Computed values

HSE06 on r²SCAN geometries predicts that an In atom (bonded to 5 O; to 4 O without the defect; 3.98 Å from the defect) at an O vacancy (charge 0; the missing O was bonded to 1 In and 2 Zn; nearest metals Zn at 1.6 Å, In at 1.8 Å, Zn at 2.1 Å, Zn at 3.8 Å and In at 4.0 Å) in low-density non-crystalline InGaZnO₄ (mass density 5.24 g/cm³) (remark: such values missed their lab check, which had only other elements; a learned potential made the glass) has a ¹¹⁵In NMR quadrupolar coupling parameter C_Q of 201 MHz.